First-principles data

## ULi2SeS2 (C2/m)
DFT-r2SCAN results
net magnetization: 0.18 T
spin polarisation P(E_F): 100 %

## C14H32B2MnO18 (P-1)
r2SCAN+rVV10 results
net magnetization: 0.10 T